Calculated properties

PBE0-D3(BJ) run on the gas-phase reaction Si(CH3)3(OC(CH3)(CHC(CH3)(O))) → Si(CH3)3(OH) + CH3C(O)CHCCH2 (remark: the same calculation in ωB97M-V missed its lab check on main-group barriers) finished: activation enthalpy of an individual reaction step at 298 K = 298.4 kJ/mol, activation entropy at 298 K and 1 bar (one step) = -10 J/(mol K)
r²SCAN-D4//ωB97X-D3(BJ) run on oxidative addition reaction CuI + NH3 → CuH(NH2)I in the gas phase (remark: the same calculation in ωB97M-V missed its lab check on activation energies) finished: activation enthalpy at 298 K relative to the separated reactants on the triplet surface = 200.8 kJ/mol
r²SCAN-D4//PBE0-D3(BJ) run on gas-phase reaction RhCp(C2H4)2 + NH3 → Rh(NH2)(C2H4)2 + CpH (remark: not checked against measurements; the saddle lies below the separated products; the barrier from the reactants' complex may be much higher) finished: HTS − ΣH(separated reactants) at 298 K, one step = 140.2 kJ/mol
r²SCAN+rVV10//PBE0-D3(BJ) run on the gas-phase reaction Al(N(CH3)2)2(dmap) → Al(CH3N(CH2)CH2CH(CH3)O)(N(CH3)2) + HN(CH3)2, dmap: 1-dimethylamino-2-propoxide (remark: the same calculation in ωB97M-V missed its lab check on main-group barriers; the saddle lies below the separated products) finished: activation enthalpy of an individual reaction step at 298 K = 158.6 kJ/mol
PW6B95-D3(BJ)//ωB97X-D3(BJ) run on homogeneous gas reaction AlH(CH3)2 + CH3 → AlH(CH2)(CH3) + CH4 (abstraction route) (remark: the same calculation in ωB97M-V missed its lab check on activation energies) finished: activation enthalpy at 298 K relative to the separated reactants on the doublet surface = 34.8 kJ/mol
PBE0-D3(BJ)//ωB97X-D3(BJ) run on ligand-exchange pathway from MoO2F2 + SiH2Cl2 to MoH(O)2F + SiHCl2F in the gas phase (remark: not checked against measurements) finished: H(TS) − H(separated reactants) at 298 K on the singlet (S = 0) surface = 63.0 kJ/mol
r²SCAN-D4//PBE0-D3(BJ) run on gas-phase reaction BiH2(OMe) → BiH3 + HCHO (remark: not checked against measurements) finished: single-step barrier height in enthalpy at 298 K = 201.9 kJ/mol
PBE0-D3(BJ) run on gas-phase reaction Al(N(CH3)2)Br2 → AlHBr2 + CH3NCH2 (remark: the same calculation in ωB97M-V missed its lab check on main-group barriers; the saddle lies below the separated products) finished: activation enthalpy of an individual reaction step at 298 K = 158.8 kJ/mol, activation entropy at 298 K and 1 bar (one step) = 5 J/(mol K)
RPBE//PBE0-D3(BJ) run on the gas-phase reaction CH3N(CH3)CH2CHNCH3 → HN(CH3)2 + CH2CHNCH2 (remark: the same calculation in ωB97M-V missed its lab check on main-group barriers) finished: activation enthalpy of an individual reaction step at 298 K = 279.9 kJ/mol
r²SCAN-D4//ωB97X-D3(BJ) run on gas-phase reaction Ru(chd)(CO)2 + Si(NH2)4 → RuH(NHSi(NH2)3)(chd)(CO)2, second reactant: a molecular model of an amino group; surface modeled: silicon nitride; chd: 1,3-cyclohexadiene (remark: not checked against measurements) finished: H(TS) − H(separated reactants) at 298 K on the singlet (S = 0) surface = 75.8 kJ/mol
ωB97M(2)//PBE0-D3(BJ) run on gas-phase reaction Zn(C2H5)F → ZnHF + C2H4 (remark: the same calculation in ωB97M-V missed its lab check on main-group barriers) finished: activation enthalpy of an individual reaction step at 298 K = 232.0 kJ/mol
PBE0-D3(BJ) run on gas-phase reaction Sc(nPr)3 → ScH(nPr)2 + propene (remark: not checked against measurements; the saddle lies below the separated products) finished: single-step barrier height in enthalpy at 298 K = 75.4 kJ/mol, entropy of activation at 298 K and 1 bar (one step) = 5 J/(mol K)
PBE0-D3(BJ)//ωB97X-D3(BJ) run on gas-phase silylation Pt(CH3)3Cp + SiH4 → Pt(SiH3)(CH3)3 + CpH (remark: not checked against measurements) finished: H(TS) − H(separated reactants) at 298 K on the singlet (S = 0) surface = 112.2 kJ/mol
PW6B95-D3(BJ)//ωB97X-D3(BJ) run on gas-phase protolysis MoO2Cl2 + (CH3)3CNH2 → MoO2((CH3)3CNH)Cl + HCl (remark: the same calculation in ωB97M-V missed its lab check on activation energies) finished: H(TS) − H(separated reactants) at 298 K on the singlet (S = 0) surface = 37.1 kJ/mol
ωB97M-V run on gas-phase reaction AlBr3 + H2S → AlBr2(SH) + HBr (remark: not checked against measurements; the saddle lies below the separated products; the barrier from the reactants' complex may be much higher) finished: HTS − ΣH(separated reactants) at 298 K, one step = 18.2 kJ/mol, GTS − ΣG(separated reactants) at 298 K and 1 bar, one step = 60 kJ/mol, GTS − ΣG(separated reactants) at 500 K and 1 bar, one step = 90 kJ/mol, GTS − ΣG(separated reactants) at 700 K and 1 bar, one step = 119 kJ/mol, entropy of activation at 298 K and 1 bar (elementary step, from separated reactants) = -142 J/(mol K)
PBE0-D3(BJ)//ωB97X-D3(BJ) run on gas-phase reaction Ru(cyclo[CHCHCHCHN])(EtCp) + Si(OH)4 → Ru(OSi(OH)3)(EtCp) + cyclo[CHCHCHCHNH], second reactant: a molecular model of a silanol, in a model with no Si-H; surface modeled: silica (remark: not checked against measurements; the saddle lies below the separated products) finished: H(TS) − H(separated reactants) at 298 K on the singlet (S = 0) surface = 80.8 kJ/mol